According to r²SCAN+rVV10, the reaction HfCp2Cl2 → Hf(C5H5)2Cl* + Cl* (HfCp2Cl2 = dichlorobis(cyclopentadienyl)hafnium) at a full inhibitor layer of bis(dimethylamino)dimethylsilane (bound by SiMe2(NMe2)2 → SiC6H17N2* + ½ H2; 1.9 per nm²) on bare Ru(0001) (1.57 nm² cell) (remark: not checked against measurements; a product has no bond to the surface, and might desorb; the inhibitors move aside, over an unknown barrier) has a reaction energy (from the separated reactants to the adsorbed products) of 0.26 eV.
According to r²SCAN+rVV10//rev-vdW-DF2, the reaction Ir(EtCp)(cod)* → Ir(cyclo[CH2CH2CHCHCH2CHCHCH])(EtCp)* + H* on Al/Ir-terminated IrAl(110) (cod: 1,5-cyclooctadiene) (remark: this method puts whole depositions too far uphill) has a reaction energy (each species adsorbed separately) of -1.84 eV.
At the optB88-vdW//r²SCAN+rVV10 level, the reaction O-H* + Hf(NMe2)4 → O-Hf(NMe2)3* + HNMe2 (Hf(NMe2)4 = tetrakis(dimethylamido)hafnium) at a full inhibitor layer of butylamine (bound by BuNH2 + OH* → C4H10N* + H2O; 4.2 per nm²), less one molecule per cell, on a-HfO2 with an OH site density of 6.7 sites/nm² (supercell area of 1.19 nm²) (remark: not checked against measurements; one patch of a glass that a learned potential made; the separated products may be too high) shows a reaction energy (from the separated reactants to the separated products) of -1.03 eV.
At the r²SCAN+rVV10 level, the reaction O-H* + Ru(tmm)(CO)3 → O-Ru(CO)3(tmm·H)* (Ru(tmm)(CO)3 = tricarbonyl(trimethylenemethane)ruthenium) at a full inhibitor layer of (dimethylamino)trimethylsilane (bound by SiMe3(NMe2) + H* → SiC3H9* + C2H7N; 2.5 per nm²) on disordered RuO2 layer on Ru(0001), with 3.8 OH per nm² (a model of ruthenium's native oxide) (1.57 nm² cell) (remark: not checked against measurements; a surface atom is drawn up, over an unknown barrier; one patch of a glass that a learned potential made) shows a reaction energy (from the separated reactants to the adsorbed products) of 0.84 eV.
At the rev-vdW-DF2//r²SCAN+rVV10 level, the reaction Ru(tmm)(CO)3 → Ru(tmm)(CO)2* + CO (Ru(tmm)(CO)3 = tricarbonyl(trimethylenemethane)ruthenium) on Cu2O(100) with 5.6 bridging OH per nm² (a model of copper's native oxide) (1.43 nm² cell) (remark: not checked against measurements) shows a reaction energy (from the separated reactants to the adsorbed products) of 0.41 eV, a reaction energy (from the separated reactants to the separated products) of 0.74 eV and a desorption energy of the gaseous product of 0.33 eV.
At the RPBE//rev-vdW-DF2 level, Ti–ligand bond breaking in Ti(CH3CH(CH3)O)4* to form Ti(CH3CH(CH3)O)3* and CH3CH(CH3)O* on the Al-terminated Al3Ti(110) slab (remark: this method puts whole depositions too far uphill) shows a reaction energy (each species adsorbed separately) of -0.54 eV.
At the rev-vdW-DF2//r²SCAN+rVV10 level, the reaction SiMe3Cl → SiMe3* + Cl* (SiMe3Cl = chlorotrimethylsilane) on bare Mo(110) (1.12 nm² cell) (remark: not checked against measurements) shows a reaction energy (from the separated reactants to the adsorbed products, with the surface annealed) of -2.35 eV.
According to rev-vdW-DF2//r²SCAN+rVV10, the reaction APTES → C9H22NO3Si* + H* (by N-H scission, opening one of the surface's Si-O bonds; APTES = (3-aminopropyl)triethoxysilane) on methylated amorphous SiO2 as a model for SiOCH, with 2.8 Si–CH3 nm⁻² and 1.4 OH nm⁻² (supercell area of 1.45 nm²) (remark: not checked against measurements; one patch of a glass that a learned potential made; the slab may have a lower form) has a reaction energy (from the separated reactants to the adsorbed products) of -0.65 eV.
At the RPBE//rev-vdW-DF2 level, the surface reaction COOH* → CO2* + H* on the Al-terminated γ-TiAl(110) surface (remark: not checked against measurements) shows a reaction energy (each species adsorbed separately) of -0.95 eV.
At the optB88-vdW//rev-vdW-DF2 level, *CH2CNH → *CH2CN + *H on TaSi2(10-12) (Si-terminated) (remark: not checked against measurements) shows a reaction energy (each species adsorbed separately) of 0.18 eV.
According to optB88-vdW//rev-vdW-DF2, CH3OH(a) → CH2OH(a) + H(a) on the (110) face of CsCl-prototype RuSi terminated by both Ru and Si (remark: not checked against measurements) has a reaction energy (each species adsorbed separately) of 0.59 eV.
According to r²SCAN+rVV10, the reaction [C4H11O3P]* + Ru(tmm)(CO)3 → [C4H11O3P]Ru(tmm)(CO)2* + CO (Ru(tmm)(CO)3 = tricarbonyl(trimethylenemethane)ruthenium) at a full inhibitor layer of butylphosphonic acid (bound by BuPO3H2 + OH* → PC4H10O3* + H2O; 3.4 per nm²) on a-TiO2 with an OH site density of 4.1 sites/nm² (supercell area of 1.46 nm²) (remark: not checked against measurements; one patch of a glass that a learned potential made; the separated products may be too high) has a reaction energy (from the separated reactants to the separated products) of 0.88 eV.